Calculated properties

| Crystal | Space group | observed | Method | Remark | Result |
|---|---|---|---|---|---|
| BeNi$_3$V$_3$Si$_2$ | P$\bar{6}$2m | - | r²SCAN | - | max. atomic moment 1.03 μ_B; net magnetization 0.12 T; unsigned degree of spin polarisation at E$_F$ 36 %; E(lowest non-FM order) − E(FM) -24 meV per magnetic atom |
| zinc-blende CdS | F-43m | electronic permittivity 5.27 (zincblende) | r²SCAN | - | high-frequency dielectric constant ε$_∞$ (r2SCAN) 5.48 |
| layered perovskite MnRb$_2$F$_4$ | - | - | HSE | - | calculated direct gap E$_g$^dir 5.04 eV |
| Mg$_2$LaSr | Fm$\bar{3}$m | - | GGA-PBE | - | formation energy per atom -0.06 eV per atom |
| YHoO$_2$Br$_2$ | P4/n | - | r²SCAN+rVV10 | 4f levels left out | calculated direct gap E$_g$^dir 5.04 eV |
| PtSc2TcO6 | Cmmm | - | r²SCAN | - | calculated density 6.89 g/cc; ΔE vs. competing phases 289 meV/atom; cohesive energy per atom 5.95 eV per atom |
| Mg$_8$O$_9$H$_2$ | C2/m | - | r²SCAN+rVV10 | - | Debye velocity v$_D$ 5.95 km s⁻¹; longitudinal sound velocity along the fastest direction 9.96 km s⁻¹; minimum sound velocity over all directions 4.39 km s⁻¹; polycrystalline acoustic impedance 30.4 MRayl; minimum lattice thermal conductivity at 300 K (Cahill model) 1.71 W/mK |
| CrCe$_2$N$_3$ | Immm | - | GGA-PBE | - | shear modulus μ 99.3 GPa; Young's modulus 250 GPa |